{"compound": "C migration along the hcp Ru (11-24)[1-100] symmetric tilt GB", "method": "DFT-PBEsol", "remark": "the same calculation in r2SCAN missed its lab check", "segregation energy from its most stable site in bulk Ru (negative if bound) [eV]": -1.47}
{"compound": "substitutionally Zr-doped Zn2SnO4 (P4122) (6.25% of Zn sites, 1.5×10²¹ cm⁻³)", "system": "uncharged dopants in a regular array, each next to 6 oxygen atoms, r2SCAN lattice as before doping, point symmetry 2 at the dopant, SOC ignored", "method": "DFT-r2SCAN", "remark": "not checked against measurements; another form is close in energy, and other methods may prefer it", "Fermi level above the conduction band edge [eV]": 1.814}
{"compound": "Pb at the Σ3 (112)[1-10] symmetric tilt grain boundary of bcc Mo", "system": "solute on the Mo site 1.4 Å away from the interface plane, boundary area of 0.73 nm² per solute atom", "method": "DFT-r2SCAN", "remark": "this method missed its lab check", "segregation energy from a substitutional site in bulk Mo (negative if bound) [eV]": -0.40}
{"compound": "pristine Cu(100)", "system": "ordered monolayer of the sulfonic acid C4H10O3S (R-SO3H → RSO3* + ½ H2, R = butyl), molecular coverage 3.94 nm⁻², 1 per periodic cell", "method": "optB88-vdW on rev-vdW-DF2 geometries", "remark": "this kind of calculation missed its lab check; such changes were mostly too negative; noisy by about 0.05 eV", "change in work function on coating [eV]": -1.95}
{"compound": "gaseous TeO2(OH)", "system": "name: hydroxodioxotellurium", "method": "G0W0@ωB97X-D3(BJ)//ωB97X-D3(BJ)", "remark": "not checked against measurements", "binding energy of occupied level 1 (counted from the highest, with levels of like energy grouped) [eV]": 10.8, "binding energy of occupied level 2 (counted from the highest, with levels of like energy grouped) [eV]": 11.2, "binding energy of occupied level 3 (counted from the highest, with levels of like energy grouped) [eV]": 12.4, "binding energy of occupied level 4 (counted from the highest, with levels of like energy grouped) [eV]": 12.4, "binding energy of occupied level 5 (counted from the highest, with levels of like energy grouped) [eV]": 12.6, "binding energy of occupied level 6 (counted from the highest, with levels of like energy grouped) [eV]": 12.9}
{"compound": "a-Si3N4 surface model with NH2 and NH terminations (areal densities of 4.3 and 4.3 nm⁻², respectively)", "system": "band of the rock of NH2 bonded to Si (the higher in wavenumber of 2 such; one mode per cell) at the reacting site after the step N-H* + Hf(NMe2)4 → N-Hf(NMe2)3* + HNMe2, simulation cell of 1.2 nm²", "method": "rev-vdW-DF2", "remark": "not checked against measurements; one small patch, and a learned potential made the glass; the product may have lower forms", "infrared intensity (per cell, field normal to the surface) [km/mol]": 13}
{"compound": "H_i in the interface region of HfO2 on In-terminated InP(001)", "system": "1.3 Å into the InP from interface 2, the lower cation-terminated (001) face of InP against HfO2, bonded to 1 O at charge +1, bonded to 1 Hf + 1 In at charge -1", "method": "DFT-r2SCAN", "remark": "one site in one model; shallow levels aren't counted; its depth differs with its charge", "stable charge across the gap of InP [e]": 1}
{"compound": "bare p(2x2) Ge(100) slab with buckled Ge–Ge dimers", "system": "gain peak (mostly the symmetric C-H stretch of CH3 bonded to N) in the infrared difference spectrum (after less before, reacting groups only, field normal to the surface, 20 cm-1 line width) of the step Hf(NMe2)4 → Hf(NMe2)3* + NMe2*, simulation cell of 1.3 nm²", "method": "r2SCAN+rVV10", "remark": "not checked against measurements; the product may have lower forms", "infrared intensity gained (per cell, as that of one line of the same height) [km/mol]": 100}